(110) face of silicon in which every outermost atom carries one hydrogen atom, reaction Si-H* + PCl3 → Si-Cl* + PHCl2, lateral cell area: 1.25 nm²
functional: r2SCAN+rVV10
Si–Cl separation at the saddle point for the bond that forms: 2.23 Å
P–H separation at the saddle point for the bond that forms: 1.58 Å
Si–H separation at the saddle point for the bond that breaks: 2.13 Å
P–Cl separation at the saddle point for the bond that breaks: 2.35 Å
lower bound on ν<sub>imag</sub> of the transition state: 148 cm-1
ΔZPE‡ relative to the separated reactants: -0.01 eV